Within r²SCAN+rVV10, the reaction N-H* + HfCp(NMe2)3 → N-Hf(C5H5)(NMe2)2* + HNMe2 (HfCp(NMe2)3 = (cyclopentadienyl)tris(dimethylamido)hafnium) at a full inhibitor layer of trichloro(propyl)silane (bound by Si(nPr)Cl3 + H* → SiC3H7Cl2* + HCl; 2.6 per nm²), less one molecule per cell, on a-Si3N4 with 4.3 NH2/nm² and 4.3 NH/nm² (cell footprint 1.16 nm²) (remark: not checked against measurements; its edge-sharing tetrahedra may be unusually reactive; one patch of a glass that a learned potential made; the slab has a lower form) is found to have a transition-state energy (relative to the separated reactants) of 0.97 eV, an activation barrier (from the adsorbed state) of 1.69 eV, a shift of the transition-state energy by the inhibitor (inhibited less uninhibited surface, each at its best site) of 1.45 eV, a reaction energy (from the separated reactants to the adsorbed products) of 0.95 eV and a reaction energy (from the separated reactants to the separated products) of 0.49 eV.
Within rev-vdW-DF2//r²SCAN+rVV10, the reaction TiCl4 → TiCl3* + Cl* at a full inhibitor layer of bis(dimethylamino)dimethylsilane (bound by SiMe2(NMe2)2 → SiC6H17N2* + ½ H2; 1.9 per nm²), less one molecule per cell, on bare ruthenium(0001) (cell footprint 1.57 nm²) (remark: not checked against measurements) is found to have a transition-state energy (relative to the separated reactants) of -2.84 eV, an activation barrier (from the adsorbed state) of 0.13 eV, a shift of the transition-state energy by the inhibitor (inhibited less uninhibited surface, each at its best site) of -0.07 eV and a reaction energy (from the separated reactants to the adsorbed products) of -3.09 eV.
The reaction HfCp(NMe2)3 → HfCp(NMe2)3* (between the inhibitors; HfCp(NMe2)3 = (cyclopentadienyl)tris(dimethylamido)hafnium) at a full inhibitor layer of 1,3-dimethylimidazol-2-ylidene (bound by IMe + H* → C5H9N2*; 0.8 per nm²) on OH-terminated amorphous HfO2 (6.7 OH nm⁻²) (cell footprint 1.19 nm²) was studied in HSE06-D3(BJ)//r²SCAN+rVV10 (remark: not checked against measurements; one patch of a glass that a learned potential made; the top may be a constrained point on the way into the layer), where its transition-state energy (relative to the separated reactants) equals -1.01 eV and its activation barrier (from the adsorbed state) equals 0.39 eV.
Within r²SCAN+rVV10, the reaction [C5H4N]* + Ru(EtCp)(dmpd) → dmpd* + [C5H4N]Ru(EtCp)* (Ru(EtCp)(dmpd) = (2,4-dimethylpentadienyl)(ethylcyclopentadienyl)ruthenium) at a full inhibitor layer of pyridine (bound by pyridine → C5H4N* + ½ H2; 4.5 per nm²) on pristine (100) surface of TiN (cell footprint 1.78 nm²) (remark: not checked against measurements; from a constrained structure, not a true saddle) is found to have a transition-state energy (relative to the separated reactants) of 6.80 eV and an activation barrier (from the adsorbed state) of 7.44 eV.
Within optB88-vdW//r²SCAN+rVV10, the reaction RuCp2 → Ru(C5H5)* + C5H5* (RuCp2 = bis(cyclopentadienyl)ruthenium) on bare molybdenum(110) (cell footprint 1.12 nm²) (remark: r2SCAN+rVV10 missed its lab check on barriers; a higher saddle may lie on the way; crowded by its periodic images) is found to have a transition-state energy (relative to the separated reactants) of -2.50 eV.
Within optB88-vdW//r²SCAN+rVV10, the reaction Zr(NMe2)4 → C8H23N4Zr* + H* (by C-H scission; Zr(NMe2)4 = tetrakis(dimethylamido)zirconium) at a full inhibitor layer of bis(dimethylamino)dimethylsilane (bound by SiMe2(NMe2)2 → SiC4H12N* + C2H6N*; 1.3 per nm²), less one molecule per cell, on bare tungsten(110) (cell footprint 1.48 nm²) (remark: not checked against measurements; its electronic state is in doubt) is found to have a transition-state energy (relative to the separated reactants) of -1.80 eV, an activation barrier (from the adsorbed state) of 0.42 eV, a shift of the transition-state energy by the inhibitor (inhibited less uninhibited surface, each at its best site) of 1.29 eV and a reaction energy (from the separated reactants to the adsorbed products) of -2.65 eV.
The reaction O-[C8H11O2Si]* + HfCl4 → O-HfCl3* + [C8H11O2Si]Cl at a full inhibitor layer of trimethoxy(phenyl)silane (bound by SiPh(OMe)3 + H* → SiC8H11O2* + CH4O; 2.1 per nm²), less one molecule per cell, on OH-terminated amorphous SiO2 (4.1 OH nm⁻²) (cell footprint 1.45 nm²) was studied in HSE06-D3(BJ)//r²SCAN+rVV10 (remark: not checked against measurements; one patch of a glass that a learned potential made; the reference layer relaxed to a lower form; the slab has a lower form), where its transition-state energy (relative to the separated reactants) equals 0.95 eV, its activation barrier (from the adsorbed state) equals 2.45 eV, its reaction energy (from the separated reactants to the adsorbed products) equals -0.03 eV and its reaction energy (from the separated reactants to the separated products) equals 1.15 eV.
Within r²SCAN+rVV10, the reaction MoF6 → MoF5* + F* at a full inhibitor layer of bis(dimethylamino)dimethylsilane (bound by SiMe2(NMe2)2 + H* → SiC4H12N* + C2H7N; 1.8 per nm²) on OH-terminated amorphous Al2O3 (7.2 OH nm⁻²) (cell footprint 1.11 nm²) (remark: not checked against measurements; from a constrained structure, not a true saddle; one patch of a glass that a learned potential made; other bonds change too; the slab has a lower form; the top may be a constrained point on the way into the layer) is found to have a transition-state energy (relative to the separated reactants) of -0.35 eV and a shift of the transition-state energy by the inhibitor (inhibited less uninhibited surface, each at its best site) of 1.45 eV.
Within HSE06-D3(BJ)//r²SCAN+rVV10, the reaction O-H* + Ru(EtCp)2 → O-Ru(EtCp)* + EtCpH (Ru(EtCp)2 = bis(ethylcyclopentadienyl)ruthenium) at a full inhibitor layer of (dimethylamino)trimethylsilane (bound by SiMe3(NMe2) + H* → SiC3H9* + C2H7N; 3.4 per nm²), less one molecule per cell, on Si(100)-2×1 fully covered by H–Si–Si–OH dimers with the same orientation along the row (cell footprint 1.18 nm²) (remark: not checked against measurements; a higher saddle may lie on the way; a spectator ligand has slipped on or left its metal; an unconfirmed saddle) is found to have a transition-state energy (relative to the separated reactants) of 3.17 eV and an activation barrier (from the adsorbed state) of 4.17 eV.
The reaction Si-O + HF → Si-F + H-O of one molecule with one Si-O bond in methyl-terminated OSG (SiCOH) with Me/Si ≈ 0.67 (Si27C18O45H54 cell) (at one 1.64 Å bond selected for a low product energy, attacked Si coordinated by 3 O and 1 C, leaving O by 2 Si, Si–O–Si angle 134°) was studied in rev-vdW-DF2 on r²SCAN+rVV10 geometries (remark: barely checked against measurements; the glass is a bond-switching model; probably about 0.2 eV too low, to judge by coupled cluster on molecules), where its transition-state energy (relative to the free gas and the empty glass) equals 0.75 eV and its activation barrier (from the molecule's lowest state beside the bond) equals 1.08 eV.
The reaction Si2H6 → SiH2(SiH3)* + H* (opening one of the surface's Si-Ge bonds) on 2×1 reconstruction of the Si0.5Ge0.5 (100) surface terminated with one chlorine per dimerized atom (cell footprint 1.22 nm²) was studied in HSE06-D3(BJ)//r²SCAN+rVV10 (remark: r2SCAN+rVV10 missed its lab check on barriers; a lower path may exist; one random arrangement of the alloy), where its transition-state energy (relative to the separated reactants) equals 1.57 eV.
The reaction P-O + HF → P-F + H-O of one molecule with one P-O bond in B/P co-doped amorphous silica (3 B and 2 P per 14 Si, Si28B6P4O75 supercell) (single representative site, bond length 1.57 Å, bond angle 134° at the leaving O, nearest neighbors 4 O for the attacked P and 1 P and 1 Si for the leaving O) was studied in rev-vdW-DF2 on r²SCAN+rVV10 geometries (remark: barely checked against measurements; the glass is a bond-switching model; other bonds change too; probably about 0.2 eV too low, to judge by coupled cluster on molecules; the highest of 2 saddles; the H passes by way of another atom; a higher saddle may lie on the way), where its transition-state energy (relative to the free gas and the empty glass) equals 0.88 eV and its activation barrier (from the molecule's lowest state beside the bond) equals 1.42 eV.